First-principles data

## Ir in Fm-3m, free-standing 1.16 nm thick (100) film, 6 atomic layers, with 6.7 Cl atoms/nm² adsorbed in an ordered layer on the top face
r²SCAN results
z(Cl) − z(highest film atom): 1.94 Å
minimum distance between adsorbed Cl and its nearest Ir neighbor: 2.40 Å